Computed values

formula & symmetry & method & volume [Å³ per atom] \\
\hline
BaMg6Zn3 & P21/m & r2SCAN & 23.1 \\
BaPd2P & I41/amd & r2SCAN+rVV10 & 25.5 \\
Nb4GaAlC2 & P-6m2 & r2SCAN & 14.5 \\
Zr4Nb2Au3C3 & C2/c & r2SCAN & 16.3 \\